TM run on ScInS₃ (space group Cmc2₁, No. 36), 2D sheet, 1 layer finished: hole effective mass mh* harmonically averaged over directions = 0.435 m_e
r2SCAN meta-GGA run on ordered Cd₀.₈Hg₀.₂S₀.₆Se₀.₄ (space group R3m, No. 160) finished: hole effective mass mh* harmonically averaged over directions = 0.258 m_e
v2-sregTM run on BaCrO₄ (barium chromate) (space group Cmcm, No. 63) (remark: doubtful) finished: hole effective mass mh* harmonically averaged over directions = 6.937 m_e
TM run on ordered AlP₀.₈As₀.₂ (space group Cm, No. 8) finished: hole effective mass mh* harmonically averaged over directions = 0.393 m_e
HLE17 run on ordered Hf₀.₅Zr₀.₂₅Ti₀.₂₅Se₂ (space group C2/m, No. 12) finished: hole effective mass mh* harmonically averaged over directions = 0.276 m_e
MS2 run on KCuSi2 (space group P4/mmm) finished: hole effective mass mh* harmonically averaged over directions = 0.635 m_e
r2SCAN meta-GGA run on SrMg5SeS5 (space group P1) finished: hole effective mass mh* harmonically averaged over directions = 0.597 m_e, formation energy referenced to the C2/m phases of SrMg₅Se₆ and SrMg₅S₆ = 6.699 meV/atom
r2SCAN meta-GGA run on In₄AlGa₇P₆As₆ (space group P1, No. 1) finished: hole effective mass mh* harmonically averaged over directions = 0.203 m_e, formation energy referenced to the P1 phases of In₂Ga₄P₃As₃ and In₂Al₄P₃As₃ = 2.369 meV/atom
vdW-DF-cx+SOC run on KNaMnH₆ (space group F-43m, No. 216) (remark: doubtful) finished: hole effective mass mh* harmonically averaged over directions = 1.663 m_e
r2SCAN meta-GGA run on ordered AgIn₀.₅Ga₀.₅S₂ (space group C2/m, No. 12) (remark: doubtful) finished: hole effective mass mh* harmonically averaged over directions = 0.656 m_e
optB88-vdW run on NaSrAs (space group F-43m, No. 216) (remark: doubtful) finished: hole effective mass mh* harmonically averaged over directions = 1.156 m_e
r2SCAN meta-GGA run on HfTeSe4 (space group C2/m) finished: hole effective mass mh* harmonically averaged over directions = 0.186 m_e
r2SCAN meta-GGA run on Ba₄SbTe₂Cl (space group I4/mmm, No. 139) finished: hole effective mass mh* harmonically averaged over directions = 0.411 m_e
HISS run on Sn₂O₃ (tin sesquioxide) (space group C2/m, No. 12), 2D sheet, 2 layers (remark: doubtful) finished: hole effective mass mh* harmonically averaged over directions = 1.028 m_e
PBEsol+D3 run on RbAlS₂ (space group C2/c, No. 15) finished: hole effective mass mh* harmonically averaged over directions = 1.377 m_e
DFT (PBEsol) run on Al₂GeTe (space group I-42d, No. 122) finished: hole effective mass mh* harmonically averaged over directions = 0.196 m_e, VRH shear modulus G = 28.66 GPa, polycrystalline Young's modulus (Hill) = 73.02 GPa, single-crystal elastic constant C11 = 78.96 GPa, single-crystal elastic constant C12 = 41.26 GPa, single-crystal elastic constant C13 = 40.30 GPa
r2SCAN meta-GGA run on Li3AgLu4Te8 (space group P-3m1) finished: hole effective mass mh* harmonically averaged over directions = 0.295 m_e, formation energy referenced to the P-3m1 phases of LiLuTe₂ and AgLuTe₂ = 1.103 meV/atom
r²SCAN+D3(BJ) run on Sn₃Se₂S₄ (space group P-1, No. 2) (remark: doubtful) finished: hole effective mass mh* harmonically averaged over directions = 0.902 m_e
MS1 run on Mg₃Se₂S (space group Pm, No. 6) finished: hole effective mass mh* harmonically averaged over directions = 0.727 m_e, formation energy referenced to the R3m phases of MgSe and MgS = 6.909 meV/atom
r²SCAN+rVV10 run on GeSb2Se4 (space group Cm) (remark: doubtful: the gap is so narrow that the bands may be inverted) finished: hole effective mass mh* harmonically averaged over directions = 0.187 m_e
r²SCAN+D3(BJ)+SOC run on Cs₂SCl₄Br₂ (space group I4/mmm, No. 139) finished: hole effective mass mh* harmonically averaged over directions = 1.950 m_e
r2SCAN meta-GGA run on Ga₂Al₂BP₅ (space group Cm, No. 8) finished: hole effective mass mh* harmonically averaged over directions = 0.290 m_e, 50th-percentile optical transition energy = 5.133 eV, formation energy referenced to the Cm phases of Ga₂Al₃P₅ and Ga₂B₃P₅ = 59.73 meV/atom
vdW-DF3-opt2 run on Al4PN3 (space group Pm-3m) finished: hole effective mass mh* harmonically averaged over directions = 0.426 m_e
DFT (PBEsol) run on SrPb4Se5 (space group Immm) finished: hole effective mass mh* harmonically averaged over directions = 0.176 m_e